Q: What does r2SCAN+rVV10 with HSE06 band edges give for F-43m GaN(110) on P-4m2 CdZnTe2(100) [zincblende (110)]?
A: The valence band discontinuity ΔEv (positive if higher in GaN) is -1.27 eV and the conduction band discontinuity ΔEc (positive if higher in GaN) is 0.207 eV.

Q: What does r2SCAN+rVV10 with HSE06 band edges give for Pnnm CaCl2(110) on F-43m InP(110)?
A: The valence band discontinuity ΔEv (positive if higher in CaCl2) is -2.92 eV and the conduction band discontinuity ΔEc (positive if higher in CaCl2) is 2.74 eV.

Task: estimate the r2SCAN+rVV10 with HSE06 band edges result for the fluorite ThO2(111)/tetragonal PrSF(001) interface (remark: 4f levels left out).
Answer: valence band discontinuity ΔEv (positive if higher in ThO2) -0.762 eV and conduction band discontinuity ΔEc (positive if higher in ThO2) 3.19 eV

Task: estimate the r2SCAN+rVV10 with HSE06 band edges result for the tetragonal InGaP2(112) [zincblende (110)]/orthorhombic LaGaO3(100) interface.
Answer: valence band discontinuity ΔEv (positive if higher in InGaP2) 3.44 eV and conduction band discontinuity ΔEc (positive if higher in InGaP2) -0.288 eV